Simulation summary

DD-PBE0 on HSE06 geometries run on monoclinic hafnia (P21/c, #14), niobium at the hafnium position adjacent to interstitial oxygen, charge -2, spin 1/2, about C1 symmetry, nucleus: Nb with 8 O at 2.03 to 2.37 Å, part of the defect and with the most spin (remark: transition-metal guests' couplings missed their lab check; the orbital term is left out, and may be large) finished: anisotropic hyperfine constant b of ⁹³Nb (A∥ = a + 2b) = 99.2 MHz